With GGA-PBEsol, we obtain for the P21/c monoclinic phase of HfO₂ with Lu dopants on 6.25% of cation sites and Ta co-dopants on 6.25% (σ = 0, single SQS configuration, Hf₂₈Lu₂Ta₂O₆₄) an average clamped static dielectric constant of 18.7, a lowest principal static κ at fixed strain of 15.2, an intermediate principal low-frequency dielectric constant at constant strain, ionic plus electronic of 19.4 and a maximum principal static dielectric constant, strain-clamped of 21.4.
With LDA, we obtain for a rutile (101) TiO₂/SnO₂ SL (1 and 1 cation planes in turn, stress-free, space group Pc, the ideal rutile cell's axes, single domain at 0 K and fixed strain) (remark: the same calculation in r2SCAN+rVV10 missed its lab check; the cell is polar, so this may be a frozen ferroelectric's response; undoped rutile TiO2 comes out much too soft) a directionally averaged static relative permittivity εr of 48.9, an out-of-plane εs of 23.5, a static εr (E ∥ a) of 49.5, a static κ along the b axis of 64.5 and an εc(0) of 32.6.
Calculations on monoclinic (P21/c) ZrO2 with Zn on 3.12% of the cation sites and compensating vacancies on 1.56% of the O sites (clamped to the polar phase's (001) plane at 0% biaxial strain, in its own lowest orientation, one quasi-random Zr31ZnO63 cell) with r2SCAN+rVV10 (remark: not checked against measurements) yield an average clamped static dielectric constant of 19.6, a static relative permittivity perpendicular to the film plane, strain held fixed, long axis along the normal and twofold axis lying in the plane of 16.5, an average high-frequency dielectric constant ε∞ of 4.87, a lowest principal static κ at fixed strain of 16.2, an intermediate principal low-frequency dielectric constant at constant strain, ionic plus electronic of 21.0 and a maximum principal static dielectric constant, strain-clamped of 21.6.
Calculations on tetragonal P42/nmc ZrO₂ with Y substituting 12.5% of the cation sites and charge-compensating vacancies on 3.12% of the O sites (epitaxial constraint: polar phase (111), biaxial strain 0%, orientation of lowest energy for this phase, 1 SQS, Zr₂₈Y₄O₆₂) with r2SCAN+rVV10 (remark: this method missed its lab check; the tetragonal cell is distorted, and is tetragonal only on average) yield an average clamped static dielectric constant of 32.5, a static κ normal to the film at fixed strain, fourfold axis about 55° off the film normal of 29.5, a lowest principal static κ at fixed strain of 28.7, an intermediate principal low-frequency dielectric constant at constant strain, ionic plus electronic of 31.4 and a maximum principal static dielectric constant, strain-clamped of 37.4.
Calculations on P21/c-phase ZrO₂ doped with tin (6.25% of cations) and containing uncompensated oxygen vacancies (3.12% of oxygen sites) (σ = 0, single SQS configuration, Zr₃₀Sn₂O₆₂) with HSE06 (remark: not checked against measurements) yield an average clamped static dielectric constant of 20.7, an average high-frequency dielectric constant ε∞ of 4.71, a lowest principal static κ at fixed strain of 17.5, an intermediate principal low-frequency dielectric constant at constant strain, ionic plus electronic of 21.6 and a maximum principal static dielectric constant, strain-clamped of 23.1.
Calculations on polar orthorhombic (Pca21) HfO₂ with Al on 6.25% of the cation sites and compensating vacancies on 1.56% of the O sites, with the dopants filling adjacent cation planes in turn, normal to the polar phase's b axis (Hf₃₀Al₂O₆₃ periodic cell, no epitaxial constraint, relaxed lattice) with r²SCAN yield an average clamped static dielectric constant of 22.5, a static dielectric constant along the long a axis at fixed strain of 18.4, a static dielectric constant along b at fixed strain of 24.3 and a static dielectric constant parallel to the polarization axis c at constant strain of 24.8.
Calculations on monoclinic HfO₂ (P21/c), 6.25% Ce on cation sites, with adjacent dopant planes stacked along the polar phase's c axis (Hf₃₀Ce₂O₆₄ periodic cell, no epitaxial constraint, relaxed lattice) with GGA-PBEsol yield an average clamped static dielectric constant of 19.1, a lowest principal static κ at fixed strain of 15.9, an intermediate principal low-frequency dielectric constant at constant strain, ionic plus electronic of 19.8 and a maximum principal static dielectric constant, strain-clamped of 21.8.
With GGA-PBEsol, we obtain for polar orthorhombic HfO₂ with Si substituting for 6.25% of the cations ((001) film, equibiaxial strain 0%, one SQS realization, cell contents Hf₃₀Si₂O₆₄) (remark: not checked against measurements) an average clamped static dielectric constant of 25.1, an out-of-plane static dielectric constant at fixed strain of 27.0, an average high-frequency dielectric constant ε∞ of 5.04, a static dielectric constant along the long a axis at fixed strain of 19.7, a static dielectric constant along b at fixed strain of 28.6 and a static dielectric constant parallel to the polarization axis c at constant strain of 27.0.
With GGA-PBEsol, we obtain for monoclinic (P21/c) Hf0.5Zr0.5O2 with Mg on 3.12% of the cation sites and compensating vacancies on 1.56% of the O sites (clamped to the polar phase's (111) plane at -2% biaxial strain, in its own lowest orientation, one quasi-random Zr16Hf15MgO63 cell) (remark: not checked against measurements; the monoclinic phase is strongly distorted) an average clamped static dielectric constant of 22.3, a static permittivity normal to the film at fixed strain, with its long axis at about 55° to the film's normal, its twofold axis at about 55° to the film's normal and the normal within its acute angle of 21.5, an average high-frequency dielectric constant ε∞ of 5.06, a lowest principal static κ at fixed strain of 16.9, an intermediate principal low-frequency dielectric constant at constant strain, ionic plus electronic of 21.6 and a maximum principal static dielectric constant, strain-clamped of 28.5.
With r2SCAN+rVV10, we obtain for gadolinium-doped HfO₂ in the polar Pca2_1 phase, Gd on 6.25% of cation sites with compensating V_O on 1.56% of O sites ((001) film, equibiaxial strain 0%, one SQS realization, cell contents Hf₃₀Gd₂O₆₃) (remark: not checked against measurements) an average clamped static dielectric constant of 21.2, an out-of-plane static dielectric constant at fixed strain of 22.3, an average high-frequency dielectric constant ε∞ of 4.69, a static dielectric constant along the long a axis at fixed strain of 18.8, a static dielectric constant along b at fixed strain of 22.5 and a static dielectric constant parallel to the polarization axis c at constant strain of 22.3.
Calculations on cation-codoped polar orthorhombic Hf₀.₅Zr₀.₅O₂ containing Gd (3.12% of cation sites) and Ta (3.12% of cation sites) (σ = 0, single SQS configuration, Hf₁₅Zr₁₅GdTaO₆₄) with r²SCAN yield an average clamped static dielectric constant of 24.1, a static dielectric constant along the long a axis at fixed strain of 20.9, a static dielectric constant along b at fixed strain of 26.3 and a static dielectric constant parallel to the polarization axis c at constant strain of 25.1.
Calculations on the P21/c monoclinic phase of ZrO₂ with Ce dopants occupying 12.5% of cation sites (epitaxial constraint: polar phase (001), biaxial strain +2%, orientation of lowest energy for this phase, 1 SQS, Zr₂₈Ce₄O₆₄) with LDA (remark: not checked against measurements) yield an average clamped static dielectric constant of 21.1, a clamped static ε⊥ with the long axis and the twofold axis in-plane of 23.5, an average high-frequency dielectric constant ε∞ of 5.53, a lowest principal static κ at fixed strain of 18.6, an intermediate principal low-frequency dielectric constant at constant strain, ionic plus electronic of 21.1 and a maximum principal static dielectric constant, strain-clamped of 23.5.
With r2SCAN+rVV10, we obtain for the P21/c monoclinic phase of Hf₀.₅Zr₀.₅O₂ with Lu dopants on 12.5% of cation sites and Nb co-dopants on 12.5% (σ = 0, single SQS configuration, Hf₁₂Zr₁₂Lu₄Nb₄O₆₄) an average clamped static dielectric constant of 19.9, a lowest principal static κ at fixed strain of 15.9, an intermediate principal low-frequency dielectric constant at constant strain, ionic plus electronic of 21.0 and a maximum principal static dielectric constant, strain-clamped of 22.8.
Calculations on polar orthorhombic (Pca21) HfO2 with Sc on 6.25% of the cation sites and compensating vacancies on 1.56% of the O sites ((001) film at -2% biaxial strain, one quasi-random Hf30Sc2O63 cell) with r²SCAN (remark: not checked against measurements) yield an average clamped static dielectric constant of 19.9, an out-of-plane static dielectric constant at fixed strain of 21.4, an average high-frequency dielectric constant ε∞ of 4.69, a static dielectric constant along the long a axis at fixed strain of 17.7, a static dielectric constant along b at fixed strain of 20.6 and a static dielectric constant parallel to the polarization axis c at constant strain of 21.4.
With r²SCAN, we obtain for aluminum-doped HfO₂ in the polar Pca2_1 phase, Al on 12.5% of cation sites with compensating V_O on 3.12% of O sites ((111) film, equibiaxial strain -2%, one SQS realization, cell contents Hf₂₈Al₄O₆₂) (remark: not checked against measurements; a more distorted form of the stress-free polar phase is lower) an average clamped static dielectric constant of 23.0, an out-of-plane static dielectric constant at fixed strain of 24.6, an average high-frequency dielectric constant ε∞ of 4.49, a static dielectric constant along the long a axis at fixed strain of 17.9, a static dielectric constant along b at fixed strain of 23.9 and a static dielectric constant parallel to the polarization axis c at constant strain of 27.0.
With GGA-PBEsol, we obtain for polar orthorhombic (Pca21) Hf0.5Zr0.5O2 with Ti on 6.25% of the cation sites ((111) film at +2% biaxial strain, one quasi-random Hf15Zr15Ti2O64 cell) (remark: not checked against measurements) an average clamped static dielectric constant of 29.7, an out-of-plane static dielectric constant at fixed strain of 27.8, an average high-frequency dielectric constant ε∞ of 5.43, a static dielectric constant along the long a axis at fixed strain of 24.6, a static dielectric constant along b at fixed strain of 32.5 and a static dielectric constant parallel to the polarization axis c at constant strain of 32.0.